DFT results

crystal	system	theory	remark	effective correlation energy U (charge 0) [eV]
threefold-coordinated Si with two C and one O neighbours near the SiO₂/3C-SiC(001) interface	0.8 Å into the 3C-SiC from interface 1	r2SCAN	one site in one model; the same calculation in HSE06 failed its lab check	1.00